{"compound": "orthorhombic Hg2MgMn2Te5", "space_group": "Imm2", "system": "constrained to the MgCd2Hg2Te5 lattice", "method": "DFT-HSE06", "magnetic moment per atom [μB/atom]": 1.0}
{"compound": "orthorhombic AlAs4Ga5P2", "space_group": "Pmm2", "method": "LDA+SOC", "hole effective mass (harmonic mean over directions) [mₑ]": 0.139}
{"compound": "cubic Be3HgTe4", "space_group": "P-43m", "method": "GFN1-xTB (tight binding)", "longitudinal wave velocity of the polycrystalline aggregate [km/s]": 4.586, "transverse elastic wave velocity in the polycrystal [km/s]": 2.614, "Debye temperature (elastic) [K]": 300.5}
{"compound": "rhombohedral Se4W3", "space_group": "R-3", "method": "GFN1-xTB (tight binding)", "B_0 [GPa]": 35}